First-principles data

monoclinic La₃Pd₂Al₄ in C2/m was studied in DFT-r2SCAN, where its real part of the relative permittivity at 633 nm equals -5.4 and its imaginary part of the dielectric function at 633 nm equals 17.
Within DFT-r2SCAN, Zr3PdPt2ZnGa2 in Amm2 is found to have an ε″ (interband, 3 eV) of 15 and an ε″ (interband, 5 eV) of 11.
orthorhombic potassium strontium orthovanadate (KSrVO₄) in Pnma was studied in DFT-r2SCAN, where its me* equals 14.00 m0.
Within r2SCAN+rVV10, tetragonal Cs₂ReCl₅F in I4mm is found to have a Cs-site Vzz of 3.54 ×10²¹ V/m², a ηQ(Cs) of 0.02, a size of the Cs NMR quadrupolar coupling CQ of 0.294 MHz, a maximum cesium nuclear quadrupole resonance (NQR) frequency of 0.063 MHz, a Re-site Vzz of -8.68 ×10²¹ V/m² and a ηQ(Re) of 0.00.
Rb2LiCoO4 in Fddd was studied in DFT-HSE06, where its computed bandgap equals 2.38 eV.
Within DFT-r2SCAN, elpasolite Rb2KGaF6 in Fm-3m is found to have an E_hull of 0.0 meV/atom, an atomization energy per atom of 4.11 eV/atom and a crystal density of 3.85 g/cm^3.
Within DFT-r2SCAN, NiRu2B2 in P4/mbm is found to have an average Bader volume of Ni of 9.2 Å³, an average Bader volume of Ru of 12.6 Å³ and an average Bader volume of B of 6.9 Å³.
La4AgGaO in Cmcm was studied in DFT-r2SCAN, where its number of electrons in occupied 5d states per La atom equals 2.0, its barycentre of the filled part of the La 5d band referenced to the Fermi energy equals -1.67 eV, its number of electrons in occupied 4f states per La atom equals 0.1, its barycentre of the filled part of the La 4f band referenced to the Fermi energy equals -2.00 eV, its number of electrons in occupied 4d states per Ag atom equals 9.7 and its barycentre of the filled part of the Ag 4d band referenced to the Fermi energy equals -5.09 eV.